Computed values

Compound  Symmetry  Case  Theory  Remark  Highest-frequency Γ mode without LO–TO splitting [cm^-1]
AlInS$_{2}$  Cm  -  rVV10  without LO-TO splitting  481
Al$_{2}$TlCo$_{3}$  P4/mmm  keeping the Co$_{3}$GeAl$_{2}$ lattice  HSE06  without LO-TO splitting  485